First-principles data

When the reaction AsH2C(CH3)3(g) → AsHC(CH3)3* + H* (dissociative adsorption) at two bonded surface atoms (bare Si and bare Si) on H/Si(110) surface, H-covered everywhere but the reaction site (surface supercell of 1.25 nm²) is calculated with r²SCAN+rVV10 (remark: this method missed its lab check on barriers), the activation barrier (from the adsorbed state) is 0.53 eV, the transition-state energy (relative to the separated reactants) is -0.72 eV and the reverse barrier is 1.61 eV.
When the reaction O-SiMe3* + MoO2Cl2 → O-MoO2Cl* + SiMe3Cl (inhibitor's displacement; following O-H* + SiMe3(NMe2) → O-SiMe3* + HNMe2; the grafted Si is bonded to one O of the surface) on α-cristobalite SiO2(101) terminated by 4.9 non-geminal single silanol groups per nm² (surface supercell of 1.63 nm²) is calculated with rev-vdW-DF2//r²SCAN+rVV10 (remark: not checked against measurements), the activation barrier (from the adsorbed state) is 1.95 eV, the transition-state energy (relative to the separated reactants) is 1.42 eV, the reverse barrier (from the adsorbed products) is 1.67 eV and the overall barrier (largest rise from any state to a later one, desorption included) is 1.95 eV.